First-principles data

1. Ba$_3$HfPb$_2$O$_9$ (P4/mmm): r2SCAN lattice constant a 4.249 Å, lattice constant c 12.74 Å
2. MoTe4Br (P-1), sheet, 1 layer: PBE+D3(BJ) electron affinity 4.09 eV
3. TiSnSe$_4$ (Pmn2$_1$), ultrathin sheet, 2 layers thick: rVV10 mean distance to the nearest neighbour 2.626 Å, height between the outermost atoms 9.394 Å, mean spacing of the layers 6.183 Å
4. LuTaO4 (Pc), (010) surface, 10.1 Å film: revPBE electron affinity 3.25 eV
5. Ge$_5$Sn$_2$C$_5$ (Pm): PBEsol volume 15.7 Å³ per atom
6. Ni$_2$GaAs (Pmn2$_1$): PET-OMat-S (machine-learned potential) (remark: without LO-TO splitting) highest zone-center phonon 269 cm⁻¹
7. TiWSi$_4$ (F222), (110) surface plane, 4.0 Å slab: optB86b-vdW (remark: doubtful: it includes the strain energy of another functional's geometry) surface energy 2.16 J/m²
8. ZrTaN$_2$ (P-6m2), titanium substituting for zirconium, substituted fraction x = 1/9: PBE density of states within about 0.4 eV of the Fermi level 0.365 states/eV per atom
9. ordered AlAs$_{0.75}$P$_{0.25}$ (P-43m): LDA birefringence (extraordinary less ordinary index) 0.000
10. ordered Hf$_{0.5}$Ti$_{0.5}$S$_2$ (Pc), phosphorus substituting for sulfur (site 4 of 4), substituted fraction x = 1/16: r2SCAN lattice constant a 6.037 Å, lattice constant b 6.149 Å, lattice constant c 6.270 Å, mean distance from the doped site to its 3 nearest neighbours 2.525 Å, change in volume per atom 0.303 %
11. B$_2$NP (R3m), (11-20) surface plane, 7.2 Å slab: HSE03 electron affinity 4.52 eV
12. SnSSe (P6$_3$mc), ultrathin sheet, 2 layers thick: r²SCAN+rVV10 (remark: doubtful) ionization energy 6.65 eV
13. fluorite-type Al$_2$Cu (Fm-3m), (110) surface plane, 4.1 Å slab: r2SCAN (remark: doubtful) density of states within about 0.2 eV of the Fermi level 0.447 states/eV per atom
14. HfZr2S3 (R32): MACE-MPA-0 (machine-learned potential) bulk modulus 178 GPa
15. Bi$_2$ScSbSe$_2$Te$_4$ (Pm): SevenNet-0+D3(BJ) (machine-learned potential) shear modulus (Hill average) 11.59 GPa, Young's modulus (Hill average) 31.49 GPa, Poisson's ratio (Hill average) 0.359
16. ordered Sc$_{0.8}$Ga$_{0.2}$N (C2/m): PBEsol shortest distance between two atoms 2.174 Å
17. Nb$_2$Cr$_2$CN (P4mm), (110) surface plane, 8.6 Å slab: r2SCAN surface energy 2.01 J/m²
18. SiGeO4 (P21), (100) surface, 4.3 Å film: PBEsol computed band gap 4.28 eV
19. CaCuP (P6$_3$/mmc), cadmium substituting for copper, substituted fraction x = 1/8: PBE (remark: doubtful) density of states within about 0.4 eV of the Fermi level 0.226 states/eV per atom
20. Sr2TiNbO6 (P4/mmm): PBEsol density of states within about 0.4 eV of the Fermi level 0.209 states/eV per atom
21. tetragonal rutile tin dioxide, (001) surface plane, 6.4 Å slab: PBEsol surface energy 1.83 J/m²
22. Mg3Au (P63/mmc): SevenNet-l3i5 (machine-learned potential) formation energy -0.39 eV per atom
23. Be10ZnCdO12 (P1): PBE+D3(BJ) energy of mixing from Be5ZnO6 and Be5CdO6 in the Cm structure 7.086 meV/atom
24. alpha-germanium nitride, carbon substituting for nitrogen (site 2 of 4), substituted fraction x = 1/16: PBE (remark: doubtful) net spin moment of the cell 1 μB
25. Na$_2$In$_3$Sn$_2$Pb (Pmmm): PBE mean distance from Sn to its 12 nearest neighbours 3.376 Å
26. ordered Ge$_{0.25}$Si$_{0.75}$O$_2$ (C2/m), fluorine substituting for oxygen (site 1 of 3), substituted fraction x = 1/24: SevenNet-0 (machine-learned potential) substitution energy 0.77 eV
27. NaLiNb$_2$O$_6$ (R3m): PBEsol computed band gap 2.51 eV
28. R8 silicon, (10-11) surface plane, H-terminated 5.8 Å slab: LAK (remark: doubtful: it includes the strain energy of another functional's geometry) surface energy relative to the bulk and H2 molecules -0.128 J/m²
29. Ta$_2$NbN$_3$ (P-6), zirconium substituting for tantalum (3-fold site), substituted fraction x = 1/12: PBEsol substitution energy -0.83 eV
30. ordered Sc$_{0.5}$Al$_{0.5}$N (P4/mmm), neutral aluminum vacancy, 32-site supercell, all Δμ = 0 relative to the elemental phases: TPSS (remark: doubtful: it includes the strain energy of another functional's geometry) formation energy 6.38 eV
31. Sn$_3$SeTe$_2$ (P-3m1), bromine substituting for selenium, substituted fraction x = 1/4: MACE-MPA-0 (machine-learned potential) substitution energy -0.17 eV
32. rocksalt zirconium nitride, neutral zirconium vacancy, 32-site supercell, μ_N at the N-rich limit: AM05 (remark: doubtful: it includes the strain energy of another functional's geometry) formation energy 0.01 eV